Formula; Symmetry; Functional; Mean atomic volume [Å^3/atom]
PrCuO3; R-3c, #167; r2SCAN+U; 11
Ba2Sr3P3H; C2/m, #12; DFT-r2SCAN; 29